Relaxed structures from a DFT study of N on O's site near the interface of SiO2 on the polar faces of GaN

They can include metastable forms and reference structures, such as a clean host or a free molecule. Learned potentials proposed many of the starting structures, and made any amorphous part.

A periodic cell (Ga158H12N151O145Si66, charge +2, net moment 1 μB), relaxed in HSE06:
532
Lattice="11.0371 11.4701 0 -11.9201 11.4701 0 0.483 -0.349 25.1699" pbc="T T T"
N -9.209 8.871 0.429
N -3.078 7.203 0.534
N 5.302 7.979 0.484
N -3.481 18.73 0.456
N 4.52 11.011 0.596
N -6.927 11.153 0.607
N -2.566 15.658 0.648
N -2.169 4.162 0.715
N -6.112 8.026 0.678
N 5.757 16.338 0.748
N -5.718 16.414 0.703
N 2.75 17.204 0.702
N -0.347 17.953 0.695
N 3.11 5.775 0.765
N 0.025 6.443 0.787
N 2.138 8.783 0.848
N 7.659 10.343 0.817
N 1.427 11.819 0.789
N 0.551 14.911 0.8
N -1.246 21.045 0.811
N 0.947 3.465 0.873
N -0.828 9.553 0.883
N -3.815 10.358 0.868
N -10.081 11.941 0.859
N -1.608 12.641 0.869
N 9.814 12.648 0.903
N -4.749 13.42 0.87
N 6.686 13.363 0.893
N 3.623 14.147 0.971
N -7.849 14.225 0.97
Ga -7.439 9.371 1.214
Ga -3.912 16.925 1.228
Ga -3.524 5.427 1.288
Ga -1.308 7.727 1.32
Ga 7.13 8.537 1.27
Ga -4.338 8.551 1.344
Ga 4.004 9.283 1.3
Ga -10.484 10.097 1.326
Ga -0.813 16.202 1.329
Ga 1.415 18.54 1.253
Ga -1.672 19.217 1.251
Ga -0.444 4.699 1.418
Ga 4.928 6.212 1.384
Ga -5.205 11.605 1.396
Ga 6.248 11.559 1.381
Ga 3.229 12.311 1.372
Ga -8.249 12.375 1.359
Ga 0.129 13.137 1.448
Ga -2.945 13.901 1.401
Ga 8.465 13.878 1.444
Ga 2.298 15.46 1.423
Ga 4.518 17.681 1.363
Ga 0.502 1.692 1.517
Ga 2.695 3.978 1.465
Ga 1.721 6.99 1.513
Ga 0.907 10.102 1.52
Ga -2.084 10.894 1.509
Ga 9.403 10.876 1.482
Ga 5.386 14.644 1.53
Ga -6.064 14.684 1.492
N 7.127 8.519 3.221
N -7.421 9.328 3.21
N -3.892 16.969 3.207
N 1.427 18.52 3.231
N -1.702 19.245 3.224
N -3.462 5.49 3.268
N 4.935 6.257 3.3
N -1.274 7.769 3.294
N -4.329 8.539 3.29
N 4.054 9.284 3.258
N -5.206 11.604 3.344
N 6.256 11.573 3.331
N 3.194 12.334 3.334
N -8.279 12.37 3.329
N -0.799 16.19 3.283
N 4.51 17.729 3.302
N 0.545 21.542 3.277
N 0.536 1.672 3.427
N 2.724 3.976 3.382
N -0.386 4.708 3.359
N 1.827 7.008 3.407
N 0.958 10.077 3.413
N -2.104 10.849 3.427
N 9.369 10.832 3.398
N 0.125 13.137 3.375
N -2.989 13.907 3.351
N 8.459 13.892 3.388
N -6.078 14.675 3.402
N 5.385 14.653 3.437
N 2.294 15.443 3.35
Ga -6.107 8.052 3.928
Ga -2.569 15.709 3.935
Ga 2.742 17.239 3.938
Ga -0.348 17.989 3.886
Ga -3.447 18.732 3.908
Ga 1.877 20.287 3.925
Ga -1.212 21.01 3.941
Ga 0.955 3.462 4.025
Ga -2.163 4.222 3.987
Ga 3.184 5.743 4.012
Ga 0.032 6.496 4.003
Ga -3.03 7.256 3.967
Ga 5.383 8.034 3.958
Ga 2.301 8.806 4.003
Ga -0.812 9.536 4.019
Ga -3.889 10.322 3.983
Ga 7.59 10.301 3.955
Ga -6.971 11.086 3.962
Ga 4.505 11.064 3.985
Ga -10.043 11.848 3.971
Ga 1.431 11.862 4.023
Ga -1.654 12.644 4.016
Ga 9.799 12.627 4.028
Ga -4.752 13.381 3.996
Ga 6.701 13.357 4.012
Ga 3.604 14.142 4.002
Ga -7.86 14.15 4.003
Ga 0.528 14.938 3.975
Ga -5.628 16.469 3.968
Ga 5.828 16.464 3.985
N 0.971 3.456 5.945
N -2.143 4.234 5.926
N 3.21 5.75 5.933
N 0.083 6.51 5.943
N -3.01 7.271 5.919
N -6.083 8.046 5.893
N 5.4 8.038 5.906
N 2.322 8.821 5.939
N -0.772 9.549 5.947
N -3.874 10.322 5.931
N 7.604 10.309 5.904
N -6.959 11.089 5.918
N 4.514 11.076 5.932
N -10.049 11.849 5.916
N -4.768 13.388 5.927
N 6.7 13.372 5.94
N -7.862 14.162 5.946
N 3.605 14.152 5.945
N 0.529 14.924 5.904
N -2.573 15.713 5.881
N -5.639 16.471 5.907
N 5.831 16.466 5.926
N 2.762 17.225 5.878
N -0.339 17.987 5.852
N -3.442 18.744 5.866
N 1.885 20.295 5.88
N -1.199 21.022 5.883
N 1.426 11.851 5.951
N -1.655 12.633 5.957
N 9.814 12.623 5.965
Ga 1.879 7.025 6.541
Ga 9.387 10.808 6.537
Ga -3.003 13.923 6.528
Ga 8.466 13.91 6.543
Ga 2.281 15.46 6.548
Ga -0.795 16.197 6.512
Ga 1.443 18.502 6.49
Ga -1.673 19.254 6.519
Ga 0.566 1.661 6.571
Ga 2.727 3.977 6.582
Ga -0.367 4.71 6.565
Ga -3.46 5.501 6.606
Ga 4.968 6.258 6.596
Ga -1.254 7.785 6.585
Ga -4.325 8.546 6.583
Ga 7.169 8.537 6.568
Ga -7.391 9.31 6.572
Ga 4.088 9.301 6.601
Ga 0.981 10.077 6.608
Ga -2.1 10.825 6.565
Ga -5.192 11.602 6.57
Ga 6.288 11.586 6.568
Ga -8.291 12.36 6.559
Ga 3.186 12.359 6.575
Ga 0.124 13.147 6.579
Ga -6.081 14.684 6.555
Ga 5.387 14.68 6.554
Ga -3.886 16.976 6.574
Ga 4.513 17.738 6.574
Ga 0.55 21.545 6.566
N 1.475 18.506 8.412
N 0.59 1.66 8.518
N 2.705 3.998 8.514
N -0.355 4.703 8.496
N 4.979 6.262 8.546
N 1.918 7.038 8.457
N -1.237 7.794 8.523
N 7.186 8.547 8.522
N -4.301 8.553 8.541
N -7.364 9.312 8.541
N -2.064 10.809 8.506
N 9.421 10.8 8.481
N -5.173 11.607 8.523
N 6.308 11.598 8.516
N -8.289 12.366 8.506
N 3.187 12.363 8.516
N 0.147 13.134 8.524
N -3.015 13.92 8.451
N 8.464 13.918 8.462
N -6.089 14.693 8.497
N 5.385 14.693 8.495
N 2.259 15.476 8.485
N -0.794 16.177 8.451
N -3.901 16.973 8.532
N 4.531 17.738 8.533
N -1.671 19.261 8.469
N 0.559 21.555 8.534
N -3.463 5.504 8.56
N 4.112 9.307 8.563
N 0.998 10.084 8.572
Ga 0.143 6.512 9.013
Ga -1.67 12.642 9.018
Ga 9.811 12.634 9.008
Ga -0.295 17.983 8.979
Ga -2.127 4.215 9.141
Ga -6.946 11.126 9.131
Ga 4.535 11.126 9.131
Ga -4.768 13.414 9.135
Ga 6.709 13.413 9.122
Ga -7.878 14.189 9.075
Ga 3.591 14.197 9.057
Ga -2.56 15.687 9.115
Ga 1.878 20.257 9.122
Ga 0.961 3.446 9.201
Ga 3.203 5.761 9.195
Ga -2.991 7.279 9.217
Ga -6.036 8.021 9.213
Ga 5.454 8.019 9.209
Ga 2.317 8.79 9.169
Ga -0.75 9.542 9.23
Ga -3.825 10.338 9.175
Ga 7.664 10.332 9.155
Ga -10.028 11.859 9.219
Ga 1.447 11.86 9.239
Ga 0.519 14.926 9.182
Ga -5.66 16.444 9.242
Ga 5.809 16.451 9.239
Ga 2.757 17.237 9.175
Ga -3.417 18.743 9.185
Ga -1.182 21.004 9.195
N -0.22 17.986 10.84
N 0.226 6.523 10.869
N 9.787 12.65 10.879
N -1.695 12.653 10.888
N 3.539 14.231 10.937
N -7.929 14.221 10.959
N -2.567 15.677 11.049
N -2.128 4.21 11.076
N 3.228 5.758 11.116
N 2.371 8.804 11.116
N -3.745 10.368 11.118
N 7.743 10.365 11.093
N -6.948 11.142 11.12
N 4.535 11.15 11.112
N -4.797 13.424 11.081
N 6.685 13.429 11.06
N 2.782 17.232 11.102
N 1.924 20.262 11.057
N 0.893 3.424 11.216
N -2.978 7.273 11.184
N -6.002 8.053 11.234
N 5.488 8.054 11.215
N 0.449 14.896 11.195
N -5.696 16.416 11.246
N 5.78 16.427 11.242
N -3.41 18.734 11.156
N -1.124 20.952 11.245
N -0.692 9.49 11.268
N -9.995 11.876 11.256
N 1.484 11.873 11.284
Ga -7.369 9.331 11.477
Ga 4.13 9.338 11.481
Ga -0.377 4.845 11.601
Ga -0.819 16.311 11.581
Ga 0.43 1.566 11.703
Ga -1.134 7.595 11.673
Ga -1.945 10.913 11.675
Ga 9.542 10.906 11.657
Ga -5.124 11.629 11.709
Ga 6.364 11.634 11.674
Ga -8.184 12.508 11.726
Ga 3.297 12.518 11.702
Ga -0.014 13.043 11.709
Ga -2.999 13.889 11.658
Ga 8.48 13.884 11.651
Ga -6.2 14.584 11.742
Ga 5.281 14.598 11.705
Ga -1.57 19.059 11.65
Ga 2.713 3.988 11.8
Ga -3.462 5.455 11.786
Ga 1.892 6.996 11.795
Ga 2.265 15.464 11.786
Ga -3.896 16.917 11.768
Ga 1.445 18.472 11.764
Ga 4.929 6.264 11.94
Ga -4.211 8.624 11.899
Ga 7.278 8.617 11.863
Ga -10.366 10.037 11.899
Ga 1.091 10.037 11.954
Ga 4.478 17.73 11.956
O -0.846 6.077 13.034
O -1.277 17.525 13.026
O 10.571 11.829 13.153
O -0.902 11.854 13.161
O -7.024 13.549 13.236
O 4.491 13.614 13.191
H 2.725 3.895 13.328
H 1.674 6.933 13.308
H 2.251 15.388 13.316
H 1.22 18.457 13.281
O 6.261 11.334 13.417
O -2.918 13.51 13.427
O 8.542 13.477 13.414
O -5.219 11.353 13.461
O -3.277 5.362 13.58
O 7.456 8.96 13.645
O -9.788 9.86 13.606
O -3.701 16.776 13.555
O -4.037 8.981 13.684
O 1.455 9.775 13.711
O 4.887 6.396 13.76
O 4.438 17.79 13.785
Si -1.841 5.607 14.237
Si -2.029 12.448 14.239
Si 9.439 12.424 14.227
Si -2.28 17.061 14.228
Si -4.332 10.405 14.405
Si 7.141 10.38 14.359
O 8.572 11.129 14.696
O -2.893 11.154 14.713
O -8.143 8.109 14.828
O 3.26 8.12 14.84
O 3.604 10.682 14.85
Si -6.91 13.921 14.838
Si 4.591 13.991 14.784
O -1.279 4.258 14.893
Si -8.956 9.502 14.922
Si 2.456 9.518 14.93
O -5.796 15.119 14.885
O 5.698 15.186 14.891
O -1.714 15.75 14.956
Si 4.013 6.709 15.076
O -7.838 10.664 15.09
Si 3.589 18.148 15.111
O 2.889 5.535 15.255
O -1.759 6.83 15.294
O 3.149 14.46 15.341
O 2.422 17.017 15.319
O -2.256 18.314 15.253
O -0.836 1.706 15.437
O -8.329 14.443 15.411
O -1.265 13.19 15.454
O 1.055 3.527 15.587
O 5.077 12.727 15.644
O -5.251 10.305 15.747
O 6.165 10.277 15.662
O 0.607 15.014 15.695
Si 4.808 11.146 15.838
O -6.427 12.709 15.781
Si -0.505 3.238 15.87
Si 2.535 4.097 15.896
Si -0.959 14.713 15.929
Si 2.112 15.554 15.93
Si -6.62 11.119 16.049
O -4.493 17.32 16.038
O -4.011 5.9 16.081
Si -5.085 15.795 16.171
Si 6.435 15.836 16.177
O 1.155 20.907 16.227
O 1.723 9.553 16.366
Si -3.348 18.428 16.421
O -6.611 6.778 16.544
O 4.861 6.821 16.496
Si -2.836 6.98 16.473
O 8.218 8.53 16.632
O -3.09 8.57 16.708
O -3.96 14.789 16.727
O 7.573 14.816 16.687
O -1.347 21.253 16.771
O -0.748 9.887 16.99
O 4.275 10.929 17.343
O -6.243 15.949 17.303
O 5.302 15.935 17.336
O -1.005 3.431 17.413
Si 9.099 9.643 17.424
Si 0.117 20.966 17.426
O 2.531 4.308 17.478
O -1.504 14.859 17.465
O 2.253 15.655 17.514
Si 0.728 9.581 17.611
Si -2.249 9.665 17.57
O -7.04 10.838 17.585
O 8.256 11.01 17.59
Si 5.352 5.987 17.815
O -3.147 10.997 17.756
Si -6.101 5.954 17.875
O -2.246 6.495 17.898
O -2.739 17.977 17.851
Si -2.52 3.258 18.007
Si -3.025 14.715 18.053
O 0.145 19.565 18.253
O 0.771 8.172 18.442
O -10.502 10.708 18.428
O -4.767 6.447 18.722
O 6.673 6.471 18.675
O 1.212 10.731 18.67
Si 4.597 11.408 18.832
O -3.262 13.343 18.848
O 8.342 13.323 18.761
Si 2.84 4.931 18.907
O 4.135 5.906 18.873
O 6.118 11.901 18.937
Si 7.713 11.852 18.873
Si 2.404 16.361 18.933
O 3.728 17.302 18.941
O 9.443 9.213 18.956
Si -3.713 17.483 19.047
O -3.003 4.374 19.085
Si -3.229 5.98 19.079
O -1.917 9.2 19.093
Si -6.828 11.287 19.12
Si -3.688 11.809 19.063
O -3.487 15.879 19.096
O 3.67 12.663 19.246
O -5.263 11.632 19.305
O 1.125 17.285 19.283
O 1.604 5.827 19.446
O -7.68 12.646 19.372
Si 0.624 18.785 19.588
O 4.351 10.052 19.732
O 3.125 3.654 19.826
Si 1.175 7.343 19.772
O 1.698 1.43 19.943
Si -10.664 11.344 19.905
O 2.537 15.118 19.939
O -7.315 10.072 20.107
O 8.204 11.117 20.242
Si 1.084 11.23 20.212
Si -8.752 13.561 20.167
O 1.867 19.6 20.22
Si 9.493 10.15 20.279
Si 2.814 13.58 20.279
O 2.498 8.075 20.426
Si -1.807 10.087 20.448
O 10.766 11.135 20.374
O -2.946 11.22 20.39
O 1.381 12.806 20.392
O -2.714 6.59 20.48
O -3.255 18.14 20.45
O -0.624 18.661 20.64
O -0.392 10.827 20.701
O -0.087 7.234 20.816
Si 3.35 9.399 20.785
Si -8.566 9.442 20.936
O -9.714 10.584 20.969
O 2.221 10.491 21.151
Si -2.085 18.912 21.259
Si -1.614 7.372 21.366
O -2.396 20.495 21.428
O -1.981 8.933 21.55
O 3.673 13.697 21.636
O -8.289 13.619 21.706
O 4.439 8.57 21.923
O 4.822 11.435 22.343
O -6.407 11.857 22.442
O -8.26 9.019 22.483
Si 4.422 12.926 22.807
Si -7.279 13.128 22.824
O -2.186 18.375 22.823
O -1.791 6.77 22.899
N 5.252 8.726 22.943
O -5.832 9.018 23.436
O 0.726 12.031 23.534
O -6.437 14.35 23.504
O -3.568 15.694 23.531
O 4.449 15.915 23.512
O -0.912 16.131 23.496
O -4.806 17.986 23.535
O 0.688 19.124 23.49
O -1.788 2.21 23.635
O -3.154 4.435 23.645
O -0.464 4.536 23.558
O 2.228 5.04 23.559
O 5.032 5.615 23.63
O -4.549 6.574 23.641
O -1.913 13.67 23.567
O 5.631 13.671 23.58
O 1.868 16.504 23.553
O 1.058 1.191 23.75
O 1.003 7.705 23.739
O 8.065 8.681 23.741
O 2.515 9.934 23.814
Ga 5.428 10.565 23.791
O 9.779 10.672 23.799
Ga -5.917 10.771 23.79
O 7.143 11.125 23.789
O -4.152 11.244 23.844
O 3.816 18.38 23.777
Si 1.823 20.198 23.78
Si 5.653 7.209 23.919
O -3.263 8.62 23.855
O -9.913 10.207 23.877
O -1.614 10.56 23.866
O 3.249 12.533 23.935
Ga -5.32 15.741 23.942
Ga 0.314 17.382 23.9
Si -3.34 18.635 23.901
Ga 0.607 5.894 23.993
Si -2.995 7.042 23.958
O 3.553 7.333 23.958
O -8.278 12.489 23.983
Si -2.1 15.196 23.99
Ga 6.129 15.461 23.967
Ga -0.684 0.891 24.106
Si -1.756 3.745 24.067
Si -5.776 7.592 24.074
Ga -0.99 12.235 24.067
Si 3.318 16.853 24.075
Si 3.486 5.679 24.219
Si 8.332 10.187 24.23
Si 2.046 11.492 24.196
Si 2.317 8.402 24.299
Si -3.093 10.147 24.274
Si -9.677 11.748 24.277
H 1.08 14.567 24.949
H 1.425 3.061 25.022
H -0.394 9.314 25.037
H -4.252 13 25.019
H 7.121 13.007 25.039
H -0.793 20.81 24.966
H 4.176 13.812 25.128
H -7.3 13.934 25.125
